First-principles data

DFT-r2SCAN predicts that triclinic LiNiSO4F in P-1, #2 (remark: doubtful: two programs disagree under PBEsol) has a theoretical E_gap (HOMO-LUMO) of 2.999 eV.
rVV10 gives the point defect Br_{Se} (site 3 of 4) in trigonal In8Te3Se4S in P3m1, #156 (site fraction 1/12) (remark: doubtful: the moment doesn't fit the electron count, so bands are partly filled on this k-mesh) a theoretical E_gap (HOMO-LUMO) of 0.000 eV.